Simulation summary

r2SCAN+rVV10 gives monoclinic AuBr$_2$Cs$_4$I in P2/m an energy offset between the first and second valence bands of 0.72 eV.
r²SCAN predicts that ScRuIr2B in P4/mmm has a formation energy per atom of -0.7 eV atom⁻¹.
r²SCAN gives tetragonal Al$_2$GeZr in I4/mmm a wavelength of the dip in reflectivity of 730 nm and a dip reflectance of 55 %.
r²SCAN predicts that tetragonal AuIn$_2$La$_3$ in P4/mmm has a real part of the dielectric function at 633 nm of -6.3 and an imaginary part of the relative permittivity at 633 nm of 24.
r²SCAN gives V2IrGa in Immm a Ga quadrupolar coupling constant C$_Q$ (absolute value) of 16.5 MHz and a highest ν$_{NQR}$(Ga) of 8.49 MHz.
r²SCAN gives orthorhombic Ag$_3$CuLa$_2$ in Fmmm an average La Bader charge of 1.48 e, an average Cu Bader charge of -0.57 e and an average Ag Bader charge of -0.80 e.
r²SCAN predicts that V6Cr5Ge in Immm has an average V Bader charge of 0.52 e, an average Cr Bader charge of -0.38 e and an average Ge Bader charge of -1.25 e.
r²SCAN predicts that monoclinic C$_6$Nb$_5$Sc in C2/m has a B$_0$ of 289 GPa.